First-principles data

Calculations on HfFeSi (Pnma, no. 62) with r²SCAN yield a bulk resistivity times mean free path along the axis where the product is largest of 71.6 ×10⁻¹⁶ Ω m² and a current spin polarisation P of -62 %.